formula & space group & case & theory & remark & result \\
\hline
ordered Hf₀.₅Zr₀.₅O₂ & Pc & nearest-neighbor Sc_{Hf}–N_{O} pair, polar orthorhombic phase, Hf and Zr in alternate (001) planes, charge +2, at a 3-fold site of O, C1 symmetry & HSE06 at r²SCAN's lattice & - & interatomic distance d_N–O from the defect N, averaged over 2 adjacent O atoms 1.441 Å \\
rutile SnO2 & P42/mnm & Al on Sn's site next to N on O's site, charge +4, C1 symmetry & PBEsol at r²SCAN's lattice & the defect has a further local mode, which wasn't calculated & interatomic distance d_N–O from the defect N, averaged over 2 adjacent O atoms 1.271 Å; interatomic distance d_Al–O from the defect Al, averaged over 3 adjacent O atoms 1.764 Å \\